At the ωB97X-D3(BJ) level, the transition state of the gas-phase silylation Al(CH3)3 + SiH4 → Al(SiH3)(CH3)2 + CH4 (singlet path) shows a r(H–C) for the bond being formed of 1.51 angstrom and a Mayer bond order of the forming H-C bond of 0.32. According to r²SCAN+rVV10, the reaction [C5H7O2]* + Hf(NMe2)4 → NMe2* + [C5H7O2]Hf(NMe2)3* (Hf(NMe2)4 = tetrakis(dimethylamido)hafnium) at a full inhibitor layer of acetylacetone (enol) (bound by Hacac + OH* → C5H7O2* + H2O; 3.3 per nm²), less one molecule per cell, on a-HfO₂ slab with 6.7 surface OH per nm² (1.19 nm² of surface per supercell) (remark: not checked against measurements; from a constrained structure, not a true saddle; one patch of a glass that a learned potential made; the constraint may raise the top) has a transition-state energy referenced to the reactants at infinite separation of 1.09 eV and an activation barrier from the adsorbed state of 1.85 eV. According to TASK on r²SCAN geometries, c-Ge (Fd-3m) at a substitutional As doping level of 6.8×10²⁰ cm⁻³ (atomic fraction 1.56%) (periodic neutral impurities, r2SCAN lattice of the undoped host, spin-orbit coupling neglected, conduction band minimum taken at the L point) (remark: not checked against measurements) has a scattering potential of the dopant for conduction electrons (product of cell volume and r.m.s. matrix element, wave vector change 0.96 Å⁻¹, 0.02 eV from the band edge) of 100 eV Å³. According to RPBE, the Ru solute–vacancy exchange jump into a neighboring Ir site of iridium (Ir) [#225] (jump vector (0, 0.5, 0.5) in fractional coordinates, jump length 2.72 Å) (remark: not checked against measurements; not relaxed in its magnetic state) has a saddle-point energy relative to the initial state of 2.58 eV. At the DFT (LDA) level, anatase TiO₂:Sc,F (2 Sc replacing Ti, 2 F replacing O, 8-formula-unit cell) (lowest-energy arrangement identified, zero stress, space group C2/m, ideal anatase setting with a ≤ b, monodomain, clamped (constant-strain) response at 0 K) (remark: the same calculation in r2SCAN+rVV10 missed its lab check) shows a large-signal εr (E ∥ b, ±1 MV/cm) of 37.7, a change in polarization along b on applying 1 MV/cm of 3.25 μC cm⁻² and a volumetric capacitive energy density at 1 MV cm⁻¹ along b of 1.60 J/cm³. At the DFT-HSE06 level, polar orthorhombic (Pca21) HfO2 with Al on 6.25% of the cation sites, Sc on 6.25% of the cation sites and compensating vacancies on 3.12% of the O sites (stress-free, one quasi-random Hf28Al2Sc2O62 cell) (remark: the polar phase is strongly distorted; the cell is held, and may deform if free) shows a mean static dielectric constant at fixed strain of 34.7, an εa at fixed strain (static, long axis) of 20.4, a static dielectric constant along b at fixed strain of 24.2 and a static dielectric tensor component ε33 at fixed strain, with 3 along the polar axis c of 59.5. According to harmonic transition-state theory on optB88-vdW//rev-vdW-DF2, the reaction CHCHC(CHC)CHC* → CCHC(CHC)CHC* + H* on Ni(111) (remark: the same calculation in rev-vdW-DF2 missed its lab check on barriers) has a lg(k_fwd/s⁻¹) at 200 °C of 7.4, a lg(k_fwd/s⁻¹) at 300 °C of 8.5, a lg(k_fwd/s⁻¹) at 400 °C of 9.2 and a log10 of the reverse rate coefficient in s⁻¹ per surface site at 300 °C, for unit coverages of the reacting species of 7.9. According to DFT-r2SCAN, an O atom (bonded to 3 In and 1 Ga; 3.11 Å from the defect) at interstitial H (charge -1; as a hydroxyl; nearest metals Ga at 2.4 Å, In at 2.5 Å, Zn at 2.5 Å, In at 2.8 Å and In at 2.8 Å) in amorphous InGaZnO4 (cooled at 270 K/ps) (remark: such values missed their lab check; a learned potential made the glass; metals trap two of the electrons, and in HSE06 such forms are almost never as stable as charge +1; includes a lasting rearrangement of the glass) has a ¹⁷O QCC (C_Q) of -2.39 MHz and an EFG asymmetry parameter η of 0.54. According to transition-state theory on r²SCAN+rVV10, one Ar atom in ZrO₂ in the amorphous state (remark: not checked against measurements; a learned potential made the glass; uncertain by an order of magnitude or more; a real film may be far more permeable; in some cells a lower path may be missing, or what the saddle joins is unconfirmed, or the barrier is only a lower bound for its path) has a decadic logarithm of the gas permeability coefficient in mol/(m s Pa), low-concentration limit, 25 °C, median of 5 model cells of -104.1, a decadic logarithm of the gas permeability coefficient in mol/(m s Pa), low-concentration limit, 200 °C, median of 5 model cells of -71.0 and a decadic logarithm of the gas permeability coefficient in mol/(m s Pa), low-concentration limit, 400 °C, median of 5 model cells of -54.2. At the ωB97M-V//ωB97X-D3(BJ) level, the reactant complex of the gas-phase ligand exchange Pt(MeCp)(CH3)3 + AlCl3 → Pt(CH3)3Cl + Al(MeCp)Cl2 (singlet) (remark: not checked against measurements) shows an enthalpy change from the free reactants at 298 K of -72.4 kJ/mol. At the ωB97M-V//ωB97X-D3(BJ) level, the gas-phase dissociative ionization e⁻ + SMe → CH3 + S⁺ + 2 e⁻ (parent molecule: methanethiyl radical) (remark: not checked against measurements) shows a thermodynamic energy threshold E_thr at 0 K of 13.56 eV. At the DFT-HSE06 level, a near-interface Ga vacancy with 2 added H in an amorphous HfO₂/amorphous InGa₃Zn₂O₈ stack (3.0 angstroms inside the InGa₃Zn₂O₈ (amorphous) from interface 1) (remark: one site in one model; includes a wider rearrangement of the stack; the passivant doesn't stay bonded at the defect; an unsure charge correction; not checked against measurements) shows an interstitial-H binding energy (positive if bound) relative to 2 separate H_i 4.9 Å into amorphous InGa₃Zn₂O₈, Fermi energy at the a-InGa₃Zn₂O₈ gap center of 0.10 eV.